Task: estimate the hybrid DFT (HSE06) result for the point defect $\mathrm{O_{P}}$ in indium phosphide (InP) (charge 0, spin 1/2, about Td symmetry, nucleus: P with 4 In at 2.56 to 2.57 Å, 8.32 Å from the atom with the most spin, mean of 12 alike) (remark: the isotropic part lacks core polarization).
Answer: ³¹P A-tensor principal component of least magnitude 22.3 MHz, ³¹P hyperfine parameter A$_{yy}$ (principal value of intermediate magnitude) 22.4 MHz and largest-magnitude eigenvalue of A(³¹P) 27.4 MHz